crystal; case; method; remark; result
(CH3)2NNH2* → CH3N(CH2)NH2* + H* on Mo(110) already carrying 10.7 × 10¹⁴ NH/cm²; lateral cell area: 1.12 nm²; harmonic transition-state theory on optB88-vdW//rev-vdW-DF2; "the same calculation in rev-vdW-DF2 missed its lab check on clean surfaces' barriers; may be too fast, as any rise to the separated fragments isn't counted"; "log10 of the forward rate constant in s⁻¹ at 200 °C 0.2; log10 of the forward rate constant in s⁻¹ at 300 °C 2.0; log10 of the forward rate constant in s⁻¹ at 400 °C 3.3; log10 of the reactive sticking coefficient at 300 °C, neglecting site blocking by the layer -8.0"
bond scission of adsorbed CH2CO that gives CH2C* and O* on iridium (100); -; harmonic transition-state theory on rev-vdW-DF2; this method missed its lab check on barriers; "log10 of the forward rate constant in s⁻¹ at 200 °C 4.8; log10 of the forward rate constant in s⁻¹ at 300 °C 6.3; log10 of the forward rate constant in s⁻¹ at 400 °C 7.3; log10 of the reverse rate constant in s⁻¹ at 300 °C, per site at unit coverages 6.8; reactive sticking coefficient at 300 °C (log10) 0.0"
NH3* dissociation to NH2* and H* on Rh(211) with 1.7 preadsorbed methylcyclopentadienyl groups per nm²; lateral cell area: 1.78 nm²; harmonic transition-state theory on RPBE//rev-vdW-DF2; the layer has a lower arrangement that the search missed; "log10 of the forward rate constant in s⁻¹ at 200 °C -1.0; log10 of the forward rate constant in s⁻¹ at 300 °C 1.3; log10 of the forward rate constant in s⁻¹ at 400 °C 2.9; log10 of the reverse rate constant in s⁻¹ at 300 °C, per site at unit coverages -2.7"
the reaction Ru(acac)3* + O* → Ru(acac)2* + CH3C(O)2CHC(CH3)O* on Ru(10-15) precovered with 5.9 O per nm²; 1.69 nm² cell, acac: acetylacetonate; harmonic transition-state theory on optB88-vdW//rev-vdW-DF2; "the same calculation in rev-vdW-DF2 missed its lab check on clean surfaces' barriers; the layer rearranges into a higher form than its reference, and a lower one may exist; the search may have missed a lower arrangement of the layer; the barrier may be too low, as DFT didn't follow the whole path; DFT didn't follow the whole path; may be too fast, as any rise to the separated fragments isn't counted"; "lg(kf/s⁻¹) at 200 °C, site-normalised, unit coverages -7.8; lg(kf/s⁻¹) at 300 °C, site-normalised, unit coverages -4.3; lg(kf/s⁻¹) at 400 °C, site-normalised, unit coverages -1.9"